Calculated properties

Within HSE06, Au$_{2}$InBi (P4/mmm) (remark: doubtful: the k-mesh, or the interpolation on it, may be too coarse) is found to have a density of states within about 0.2 eV of the Fermi level of 0.437 states/eV per atom and a mean Fermi velocity of 9.183 10⁵ m/s.
Au$_{2}$Ag$_{6}$Bi (Immm) was studied in HSE06 (remark: doubtful), where its density of states within about 0.2 eV of the Fermi level equals 0.219 states/eV per atom.
Within r2SCAN, CaRhInSn (Cmc21) (at 2 GPa) is found to have a density of states within about 0.2 eV of the Fermi level of 0.434 states/eV per atom, a shear modulus (Hill average) of 37.83 GPa, a Young's modulus (Hill average) of 98.92 GPa, a Poisson's ratio (Hill average) of 0.307, a longitudinal speed of sound in a polycrystal of 4.341 km/s and a transverse speed of sound in a polycrystal of 2.288 km/s.
Within r2SCAN, NbFe4Rh (F-43m) (spins parallel) is found to have a density of states within about 0.2 eV of the Fermi level of 0.883 states/eV per atom, a spin polarisation near the Fermi level of -58.70 % and a largest spin moment on one atom of 2.668 μB.